α-cristobalite SiO2(101) with 4.9 NH2 per 100 Å², etch step (*O)3Si(NH2) + H2O(g) → (*O)3Si(OH) + NH3(g) (H2O replacing NH2), simulation cell of 1.63 nm²; HSE06-D3(BJ)//r²SCAN+rVV10 (remark: r2SCAN+rVV10 missed its lab check on barriers; the surface is metastable, as it has a lower form); forward barrier from the adsorbed state 1.48 eV; TS energy relative to isolated reactants 0.95 eV; E_a,rev (from adsorbed products) 1.53 eV
hydroxylated m-HfO2(001) surface with 7.6 nm⁻² of bridging OH, reaction O-H* + O-GaMe2* → (O)2GaMe* + CH4 (later ligand exchange; following O-H* + GaMe3 → O-GaMe2* + CH4; the grafted Ga is bonded to two O of the surface), in-plane supercell area of 1.06 nm²; HSE06-D3(BJ)//r²SCAN+rVV10 (remark: r2SCAN+rVV10 missed its lab check on barriers; may be largely strain); activation energy 1.65 eV; activation barrier for the reverse reaction, starting from the adsorbed products 1.54 eV
otherwise H-terminated Ge(001)-(2×1), reaction C3H7* → H* + C3H6(g) (β-hydride elimination; the group's β H atom goes to the Ge atom that bore the alkyl) at the two atoms of one dimer (Ge-C3H7 and Ge-H), A = 2.56 nm² per surface cell; rev-vdW-DF2//r²SCAN+rVV10 (remark: not checked against measurements); activation barrier 2.90 eV; E_a,rev (from adsorbed products) 1.75 eV
Br-terminated Si(100)-(2×1) (one Br per dimer atom), etch step (*Si)2SiBr2 + H2O(g) → (*Si)SiBr2(OH) + *SiH (H2O breaking the Si-Si back bond; once the site has reacted with 1 Br2), simulation cell of 1.18 nm²; HSE06-D3(BJ)//r²SCAN+rVV10 with a ωB97M-V cluster correction (remark: r2SCAN+rVV10 missed its lab check on barriers; includes the strain of a crowded layer; one ligand starts as a bridge to another atom; other bonds change too); forward barrier from the adsorbed state 0.53 eV; TS energy relative to isolated reactants 0.32 eV; ΔE‡_rev 1.94 eV; overall E_a (max. rise from any state to a later state) 0.53 eV
otherwise H-terminated 3C-SiC(001)-(2×1) surface, reaction Cl* + H* → HCl(g) (recombinative desorption) at the two atoms of one dimer (Si-Cl and Si-H), A = 1.52 nm² per surface cell; HSE06-D3(BJ)//r²SCAN+rVV10 (remark: r2SCAN+rVV10 missed its lab check on barriers; no saddle was found); activation barrier 4.10 eV
β-Si3N4(0001) with 6.0 NH2 and 6.0 NH per nm², reaction N-H* + SiBr4 → N-SiBr3* + HBr (first ligand exchange), 1.50 nm² cell; RPBE//r²SCAN+rVV10 (remark: r2SCAN+rVV10 missed its lab check on barriers); energy barrier, largest rise from a minimum to a saddle point 1.01 eV; TS energy relative to isolated reactants 1.29 eV; backward barrier, taken as the largest minimum-to-saddle rise 0.17 eV